We ran DFT-HSE06 on a substitutional manganese impurity in Ge (at the measured lattice, charge -1, spin 2, about Cs symmetry, nucleus: Ge with 3 Ge at 2.42 to 2.46 Å and 1 Mn at 2.46 Å, 2.46 Å from the atom with the most spin, mean of 2 alike) (remark: the isotropic part lacks core polarization) and found that its principal ⁷³Ge hyperfine value (smallest in size) is 5.98 MHz, its principal ⁷³Ge hyperfine value (middle in size) is 6.06 MHz and its principal ⁷³Ge hyperfine value (largest in size) is 8.53 MHz.